Simulation summary

diamond cubic Si [Fd-3m], interstitial Nb, charge 0, spin 1/2, about C3v symmetry, nucleus: Si with 4 Si at 2.33 to 2.35 Å, 4.53 Å from the atom with the most spin, mean of 3 alike | r2SCAN on HSE06 geometries (remark: sensitive to the k-mesh; the isotropic part lacks core polarization) | isotropic part of the ²⁹Si hyperfine tensor -13.1 MHz | ²⁹Si anisotropic hyperfine parameter b (with A∥ = a + 2b) -0.42 MHz